Simulation summary

* AlN (wurtzite), Mg content 25% and Ge content 25% of cation sites, zero stress, single Al₂₄Mg₁₂Ge₁₂N₄₈ SQS, homogeneous polarization switching via the nonpolar h-BN-like phase: r2SCAN+rVV10 mean travel of the anions relative to the cations 1.205 Å, effective charge of an anion over its travel -2.99 e
* Hf₀.₅Zr₀.₅O₂ in the polar orthorhombic Pca2_1 phase, uniform cation-plane-crossing switching path through Pbcm (oxygen crosses), (011) film, ε_biax = -3%, one quasirandom Hf₁₆Zr₁₆O₆₄ cell: r2SCAN+rVV10 mean travel of the anions relative to the cations 0.659 Å, effective charge of an anion over its travel -2.00 e
* Y- and P-codoped o-Hf₀.₅Zr₀.₅O₂ (Pca2₁), Y at 3.12% and P at 3.12% of the cation sublattice, fully relaxed at zero stress, one Hf₁₅Zr₁₅YPO₆₄ special quasirandom structure, uniform switching path that exchanges the polar and spacer layers: r2SCAN+rVV10 mean travel of the anions relative to the cations 0.523 Å, effective charge of an anion over its travel -1.93 e
* Zn-substituted polar orthorhombic ZrO₂ with Zn on 3.12% of cation sites and 1.56% of the O sites vacant to compensate it, uniform cation-plane-crossing switching path through Pbcm (oxygen crosses), (111) film, ε_biax = -2%, one quasirandom Zr₃₁ZnO₆₃ cell: r2SCAN+rVV10 mean travel of the anions relative to the cations 0.673 Å, effective charge of an anion over its travel -1.99 e
* Ba- and Mo-codoped o-ZrO₂ (Pca2₁), Ba at 3.12% and Mo at 3.12% of the cation sublattice, fully relaxed at zero stress, one Zr₃₀BaMoO₆₄ special quasirandom structure, uniform switching path that exchanges the polar and spacer layers: r2SCAN+rVV10 mean travel of the anions relative to the cations 0.565 Å, effective charge of an anion over its travel -1.96 e
* Ce-doped polar orthorhombic ZrO₂ (Pca2₁) with Ce on 12.5% of cation sites, uniform cation-plane-crossing switching path through Pbcm (oxygen crosses), (001) film, ε_biax = +2%, one quasirandom Zr₂₈Ce₄O₆₄ cell: r2SCAN+rVV10 mean travel of the anions relative to the cations 0.788 Å, effective charge of an anion over its travel -2.09 e
* Sc- and Mo-codoped o-ZrO₂ (Pca2₁), Sc at 12.5% and Mo at 6.25% of the cation sublattice, 0 GPa, one Zr₂₆Sc₄Mo₂O₆₄ quasirandom supercell, spatially uniform +P to −P switching, cross-plane oxygen motion through Pbcm: r2SCAN+rVV10 mean travel of the anions relative to the cations 0.736 Å, effective charge of an anion over its travel -2.04 e
* Mg-substituted polar orthorhombic HfO₂ with Mg on 6.25% of cation sites and 3.12% of the O sites vacant to compensate it, Hf₃₀Mg₂O₆₂ SQS (one configuration), (001) film strained biaxially by -2%, collective polarization reversal with role reversal of polar and spacer layers: r2SCAN+rVV10 mean travel of the anions relative to the cations 0.501 Å, effective charge of an anion over its travel -2.04 e